{"formula": "SnO₂ (amorphous)", "case": "one H2O molecule", "xc": "transition-state theory on r2SCAN+rVV10", "remark": "not checked against measurements; a learned potential made the glass; may hold only below about 10^3 Pa; for the intact gas, which may also react with the glass; may be too low, as a cell with no path isn't counted; uncertain by an order of magnitude or more; a real film may be far more permeable; in some cells the barrier is only a lower bound for its path", "log10 of the molar gas permeability in mol·m⁻¹·s⁻¹·Pa⁻¹ at 25 °C for dilute gas, median from one cell": -59.5}
{"formula": "amorphous SiBCN with 8% H (modelled as Si28B24N54C8H10)", "case": "one NO molecule, at one cell's bottleneck, in a ring of 2 Si, 5 B, 2 C and 5 N atoms, centred 1.23 Å from the nearest atom of the undisturbed glass, closest contact O to H 1.81 Å", "xc": "transition-state theory on r2SCAN+rVV10", "remark": "not checked against measurements; the glass is a bond-switching model; the search can miss sites where the gas takes an electron or reacts; for the intact gas, which may also react with the glass; uncertain by an order of magnitude or more; a real film may be far more permeable", "log₁₀[P/(mol m⁻¹ s⁻¹ Pa⁻¹)] (that cell, dilute gas, 200 °C)": -31.1, "log₁₀[P/(mol m⁻¹ s⁻¹ Pa⁻¹)] (that cell, dilute gas, 400 °C)": -26.5}
{"formula": "Zr₂Al₂O₇ (amorphous)", "case": "one N2 molecule, at one cell's bottleneck, in a ring of 3 Al, 2 Zr and 5 O atoms, centred 1.45 Å from the nearest atom of the undisturbed glass, closest contact N to O 2.20 Å", "xc": "transition-state theory on r2SCAN+rVV10", "remark": "not checked against measurements; a learned potential made the glass; bonds of the glass change; for the intact gas, which may also react with the glass; a lower path may be missing; uncertain by an order of magnitude or more; a real film may be far more permeable", "log₁₀[P/(mol m⁻¹ s⁻¹ Pa⁻¹)] (that cell, dilute gas, 25 °C)": -100.9, "log₁₀[P/(mol m⁻¹ s⁻¹ Pa⁻¹)] (that cell, dilute gas, 200 °C)": -69.4, "log₁₀[P/(mol m⁻¹ s⁻¹ Pa⁻¹)] (that cell, dilute gas, 400 °C)": -53.5}
{"formula": "CaMgSi₂O₆ (amorphous)", "case": "one H2 molecule", "xc": "transition-state theory on r2SCAN on r2SCAN+rVV10 geometries", "remark": "not checked against measurements; a learned potential made the glass; uncertain by an order of magnitude or more; a real film may be far more permeable; in some cells a lower path may be missing, or one of the path's saddles is unconfirmed, so the barrier may be too low", "log10 permeability in mol/(m s Pa) at 25 °C (dilute-gas limit, median of 5 cells)": -33.4, "log10 permeability in mol/(m s Pa) at 200 °C (dilute-gas limit, median of 5 cells)": -26.1, "log10 permeability in mol/(m s Pa) at 400 °C (dilute-gas limit, median of 5 cells)": -22.5, "log10 permeability in mol/(m s Pa) at 900 °C (dilute-gas limit, median of 5 cells)": -18.7}
{"formula": "TiSi₂O₆ (amorphous)", "case": "one NH3 molecule, at one cell's bottleneck, in a ring of 1 Ti, 7 Si and 8 O atoms, centred 1.71 Å from the nearest atom of the undisturbed glass, closest contact H to O 1.98 Å", "xc": "transition-state theory on r2SCAN+rVV10", "remark": "not checked against measurements; a learned potential made the glass; may hold only below about 10^-7 Pa; a lower path may be missing; uncertain by an order of magnitude or more; a real film may be far more permeable", "log₁₀[P/(mol m⁻¹ s⁻¹ Pa⁻¹)] (that cell, dilute gas, 25 °C)": -28.4}
{"formula": "GeS₂ (amorphous)", "case": "one Kr atom, at the bottleneck in one periodic cell, closest contact 3.22 Å between Kr of the gas and S of the glass, opening centred 1.94 Å from the nearest atom of the undisturbed structure", "xc": "transition-state theory on r2SCAN+rVV10", "remark": "not checked against measurements; a learned potential made the glass; uncertain by an order of magnitude or more; a real film may be far more permeable", "log₁₀[P/(mol m⁻¹ s⁻¹ Pa⁻¹)] (that cell, dilute gas, 25 °C)": -31.4, "log₁₀[P/(mol m⁻¹ s⁻¹ Pa⁻¹)] (that cell, dilute gas, 200 °C)": -25.1, "log₁₀[P/(mol m⁻¹ s⁻¹ Pa⁻¹)] (that cell, dilute gas, 400 °C)": -21.8}
{"formula": "MgAl₂O₄ (amorphous)", "case": "one Ne atom, at one cell's bottleneck, in a ring of 5 Al, 1 Mg and 6 O atoms, centred 1.8 Å from the nearest atom of the undisturbed glass, closest contact Ne to Mg 2.08 Å", "xc": "transition-state theory on r2SCAN+rVV10", "remark": "not checked against measurements; a learned potential made the glass; uncertain by an order of magnitude or more; a real film may be far more permeable", "log₁₀[P/(mol m⁻¹ s⁻¹ Pa⁻¹)] (that cell, dilute gas, 25 °C)": -49.7, "log₁₀[P/(mol m⁻¹ s⁻¹ Pa⁻¹)] (that cell, dilute gas, 200 °C)": -36.6, "log₁₀[P/(mol m⁻¹ s⁻¹ Pa⁻¹)] (that cell, dilute gas, 400 °C)": -29.9}
{"formula": "As₂Se₃ (amorphous)", "case": "one NH3 molecule, at the bottleneck in one periodic cell, closest contact 2.57 Å between H of the gas and Se of the glass, opening centred 2.03 Å from the nearest atom of the undisturbed structure", "xc": "transition-state theory on r2SCAN+rVV10", "remark": "not checked against measurements; a learned potential made the glass; may hold only below about 10^4 Pa; a lower path may be missing; uncertain by an order of magnitude or more; a real film may be far more permeable", "log₁₀[P/(mol m⁻¹ s⁻¹ Pa⁻¹)] (that cell, dilute gas, 25 °C)": -23.0}
{"formula": "amorphous GeO2", "case": "one Ar atom", "xc": "transition-state theory on r2SCAN on r2SCAN+rVV10 geometries", "remark": "not checked against measurements; a learned potential made the glass; uncertain by an order of magnitude or more; a real film may be far more permeable", "log10 permeability in mol/(m s Pa) at 25 °C (dilute-gas limit, median of 5 cells)": -34.4, "log10 permeability in mol/(m s Pa) at 200 °C (dilute-gas limit, median of 5 cells)": -26.9, "log10 permeability in mol/(m s Pa) at 400 °C (dilute-gas limit, median of 5 cells)": -23.1}
{"formula": "La₂Si₂O₇ (amorphous)", "case": "one triplet O2 molecule", "xc": "transition-state theory on r2SCAN+rVV10", "remark": "not checked against measurements; a learned potential made the glass; the search can miss sites where the gas takes an electron or reacts; uncertain by an order of magnitude or more; a real film may be far more permeable; in some cells one of the path's saddles is unconfirmed, so the barrier may be too low, or a lower path may be missing, or the barrier is only a lower bound for its path", "log10 permeability in mol/(m s Pa) at 25 °C (dilute-gas limit, median of 5 cells)": -46.5, "log10 permeability in mol/(m s Pa) at 200 °C (dilute-gas limit, median of 5 cells)": -35.2, "log10 permeability in mol/(m s Pa) at 400 °C (dilute-gas limit, median of 5 cells)": -29.4, "log10 permeability in mol/(m s Pa) at 900 °C (dilute-gas limit, median of 5 cells)": -23.4}